DFT results

1. short-circuited Ru(0001)/ZrO2(111)/Ru(0001) capacitor with a polar Pca2_1 film, 10 cation monolayers, misfit taken up by straining the hcp Ru, atomically abrupt interfaces, no domain walls, polarization referred to the cubic fluorite structure: r2SCAN+rVV10 (remark: the same calculation in HSE06 missed its lab check) electron barrier (interface that the polarization points away from) 1.63 eV, electron barrier (interface that the polarization points toward) 1.89 eV, hole barrier (interface that the polarization points away from) 2.75 eV, hole barrier (interface that the polarization points toward) 2.50 eV
2. short-circuited Re(0001)/HfO2(111)/Re(0001) capacitor with a polar Pca2_1 film, 6 cation monolayers, misfit taken up by straining the hcp Re, atomically abrupt interfaces, no domain walls, polarization referred to the cubic fluorite structure: LDA on r2SCAN+rVV10 geometries (remark: the same calculation in HSE06 missed its lab check) electron barrier (interface that the polarization points away from) 1.57 eV, electron barrier (interface that the polarization points toward) 1.74 eV, hole barrier (interface that the polarization points away from) 2.70 eV, hole barrier (interface that the polarization points toward) 2.53 eV
3. a shorted capacitor of polar (Pca21) Hf0.5Zr0.5O2 (111) between Rh(111) electrodes, 6 cation planes thick, ordered alloy, fcc Rh strained to fit the film, abrupt single-domain model, polarization counted from cubic fluorite, with 1/2 F added for each outermost cation at its top interface, polarized toward the top interface: LDA on r2SCAN+rVV10 geometries (remark: the same calculation in HSE06 missed its lab check; rough, as the potential in the film isn't linear; the film became distorted at an interface) electron barrier (interface that the polarization points away from) 1.90 eV, electron barrier (interface that the polarization points toward) 2.13 eV, hole barrier (interface that the polarization points away from) 2.15 eV, hole barrier (interface that the polarization points toward) 1.92 eV
4. a shorted capacitor of polar (Pca21) Hf0.5Zr0.5O2 (001) between W(110) electrodes, 8 cation planes thick, ordered alloy, bcc W strained to fit the film, abrupt single-domain model, polarization counted from cubic fluorite, with Ru in place of the metal of the electrode's first plane at its top interface, polarized away from the top interface: spin-polarized r2SCAN+rVV10 on geometries relaxed without spin (remark: the same calculation in HSE06 missed its lab check) electron barrier (interface that the polarization points away from) 1.94 eV, electron barrier (interface that the polarization points toward) 2.04 eV, hole barrier (interface that the polarization points away from) 2.66 eV, hole barrier (interface that the polarization points toward) 2.56 eV